DFT results

[DFT (LDA)] HfSnS2Te2 [P-3m1, #164] (remark: doubtful): N(E) within ~0.4 eV of E_F = 0.229 states/eV per atom
[TASK] ordered Cs0.8K0.2Au [P4/mmm, #123]: directionally averaged hole effective mass (harmonic mean) = 0.437 mₑ
[DFT-r2SCAN] BaZnSe2 [Pnma] (remark: doubtful): directionally averaged hole effective mass (harmonic mean) = 0.848 mₑ
[DFT-PBEsol] Zr6PdIn [I4/mmm, #139]: compression modulus = 110 GPa
[DFT-r2SCAN] In2MnHfTiS6 [C2, #5] (remark: doubtful: the gap is so narrow that the bands may be inverted): m_e* = 0.77 mₑ
[DFT-HSE06] ScCo2ZnGe2 [P-3m1, #164], Mg substitutional on Zn, 1 out of 6: substitutional energy = -0.1 eV
[DFT-r2SCAN] WCo5 [P-62m, #189], vanadium substitutional on W, 1 out of 6 (remark: doubtful): substitutional energy = -0.8 eV
[DFT-r2SCAN] K2AgBi [Cmcm, #63], Sn substitutional on Bi, 1 out of 8: cell length a = 10.58 Å, lattice parameter b = 8.502 Å, c lattice constant = 6.379 Å, average of the 2 shortest interatomic distances from the doping site = 2.711 Å, relative change in volume per atom = -0.031 %